According to r2SCANh, Ca3Pb2O7 in Cmc21 has a high-frequency dielectric constant of 4.42, a lowest optical phonon frequency ω_opt(Γ) of 64 cm^-1 and an ω_max(Γ) with LO–TO splitting of 627 cm^-1.

At the HSE06 level, jimboite (Mn3(BO3)2) (remark: without scattering by spins) shows a κ_lat (a axis, 300 K, HSE06 BTE) of 3.75 W/m-K, a BTE-calculated LTC along the b axis at 300 K using HSE06 of 3.80 W/m-K, a HSE06 lattice thermal conductivity κ_lat in the c direction at 300 K from the phonon Boltzmann equation of 3.39 W/m-K, a κL,avg (300 K, isotopically pure, BTE, HSE06) of 3.77 W/m-K and a κph at 300 K along the most thermally conductive direction, from the BTE at the HSE06 level of 3.80 W/m-K.

According to r²SCAN, the (100) surface of Mn6CoRu in Cmmm has a surface formation energy of 2.0 J/m^2.

At the r²SCAN level, a RaCa2Y6O12(10-10) slab in #174 shows a surface formation energy of 1.0 J/m^2.

According to r²SCAN, Cr2B3 in Cmcm has a root-mean-square Fermi speed ⟨v_F²⟩^(1/2) of 1.92 10⁵ m/s, a plasma frequency along the a axis of 2.91 eV, a plasma frequency along the b axis of 1.87 eV and an ωp (E ∥ c) of 2.01 eV.

According to r²SCAN, MnRh4 in #87 has a net spin moment of 0.0 μB per atom.

At the r2SCAN, without spin-orbit coupling, over all directions level, HgGa4Sb4Te in #160 shows a CBM effective mass of 0.02 m₀.

According to r²SCAN, L10 FePd has a bulk modulus of 179 GPa.

At the r²SCAN level, KBiCu2S3 in #2 shows an electronic part of the relative permittivity at the r²SCAN level of 8.28.

According to Boltzmann equation in the hybrid HSE06, La2InTe in #63 (remark: without scattering by electrons; metallic, and in good metals electrons carry most of the heat; the lattice part leaves out scattering by electrons, so may be too high) has a HSE06 Boltzmann-transport lattice thermal conductivity anisotropy (highest/lowest direction) at 300 K of 3.00, a lowest principal lattice thermal conductivity (LTC) at 300 K from an HSE06 phonon BTE calculation of 2.95 W/m-K and a κl,avg (HSE06, T = 300 K) of 6.72 W/m-K.

At the r²SCAN level, a Li2Pt(10-10) slab in #191 shows a surface formation energy of 0.8 J/m^2.

In experiments on Al5O6(BO3) (Cmc21), the thermal conductivity is 4.96 W/(m K) (ceramic, 298 K, 99% dense). According to r²SCAN, mullite-type Al5O6(BO3) has a lattice thermal conductivity along the a axis at 300 K from the Boltzmann transport equation with r2SCAN of 11.60 W/m-K, a BTE-calculated b-direction phonon thermal conductivity κph at 300 K in r2SCAN of 6.85 W/m-K, a lattice thermal conductivity along [001] at 300 K obtained by solving the BTE with r2SCAN force constants of 9.26 W/m-K, a phonon MFP at 50% of cumulative κL at 300 K from the Boltzmann transport equation with r2SCAN of 72.5 nm, a r2SCAN-BTE orientationally averaged lattice thermal conductivity at 300 K in the isotopically pure limit of 9.26 W/m-K and a four-phonon scattering fraction for heat-carrying modes at 300 K from the Boltzmann transport equation with r2SCAN of 11.0 %.

According to r²SCAN, LaCo2Ge2 in #139 has an atomic volume of 17 A^3/atom.

At the HSE06 level, Bi2CdO4 in #141 shows a theoretical Eg (direct) of 4.28 eV, a bandgap calculated with spin–orbit coupling (SOC) of 4.14 eV, a theoretical density of 7.77 g/cm^3 and an energy relative to competing phases of -17 meV per atom.

According to HSE06, Hf6PtC4 in #63 has an atomic volume of 15 A^3/atom.

At the r²SCAN level, Sc2Co3Si in #194 shows a majority-minus-minority spin polarisation of the current of 0.00 %, a lowest plasma frequency ωp along any direction of 1.59 eV, a highest Drude plasma frequency along any direction of 2.94 eV, a resistivity × mean free path (ρλ) of 21.9 10⁻¹⁶ Ω m², a ρλ along the best axis of 11.8 10⁻¹⁶ Ω m² and a highest ρλ among the transport axes of 37.9 10⁻¹⁶ Ω m².